## SnZnO2 in P21/m, at 10 GPa
r²SCAN+D3(BJ) results
atomic volume: 13.0 Å^3/atom

## LaSc3O6 in R-3
r²SCAN0 results
computed minimum vertical band gap: 6.908 eV
median photon energy of the optical transitions: 10.84 eV

## LaAuIn5 in P4/mmm
hybrid DFT (HSE06) results
atomic volume: 25.7 Å^3/atom

## Ti7Ru in I4/mmm
r²SCAN+SOC results
formation energy per atom: -0.13 eV per atom

## Ca2Ga2O5 in Ima2, uniaxial [010] strain of -2.4%
DFT (r2SCAN) results
distance from Ga to its farthest first-shell neighbor: 2.124 Å
average transverse strain: 0.798 %

## C4H8N10S8 in P-1
r²SCAN+D4 results
remark: doubtful
conduction-band effective mass: 1.96 m_0

## C6HCl2N3O6 in C2
r²SCAN+rVV10 results
atomic volume: 13.1 Å^3/atom

## Pb3SnS4 in Pmma
hybrid DFT (HSE06) results
remark: doubtful: it includes the strain energy of another functional's geometry
relative energy E_rel (reference: Pmn21 ordering): 2.323 meV per atom